Calculations on an undercoordinated Si site (three C neighbors, one dangling bond) to which Br has been added near the boundary between SiO₂ and the polar planes of 4H-SiC (0.8 Å into the 4H-SiC from interface 1, the Si face, (0001), of 4H-SiC against SiO2) with r²SCAN (remark: one site in one model; the site was built around H, so may be tight; a lower structure may be missing; its depth differs with its charge; not checked against measurements) yield a passivation reaction energy (negative if exothermic) exchanging atoms with Br2 molecules (Fermi level at mid-gap of 4H-SiC) of -0.77 eV and a passivation reaction energy (negative if exothermic) from HBr, releasing 1/2 H2 (Fermi level at mid-gap of 4H-SiC) of -0.23 eV. Calculations on a Si dangling bond (backed by three O) with added Br near the interface of SiO2 on Si(110) (4.3 Å into the amorphous SiO2 from interface 2) with HSE (remark: one site in one model; the site was built around H, so may be tight; a lower structure may be missing; not checked against measurements) yield a passivation reaction energy (negative if exothermic) exchanging atoms with Br2 molecules (Fermi level at mid-gap of Si) of -2.35 eV and a passivation reaction energy (negative if exothermic) from HBr, releasing 1/2 H2 (Fermi level at mid-gap of Si) of -1.80 eV.